DFT results

## bare Rh(111), surface Rh atom (bonded to 9 Rh, and to S of the adsorbate; 0.1 Å above the adsorbate-free surface's top heavy atom; one of 2 alike) beside reacted BuSH (split into C4H9S (on Rh) and H (on Rh)), coverage 1.01 per nm²
PBEsol ΔSCF on r2SCAN+rVV10 geometries results
remark: its lab check passed, but had no case like this; other products may be lower
core-level Rh 3d5/2 binding energy (from the Fermi level, calibrated to one measured line): 307.01 eV
core-level Rh 3d5/2 binding-energy shift (relative to the substrate's own line): -0.21 eV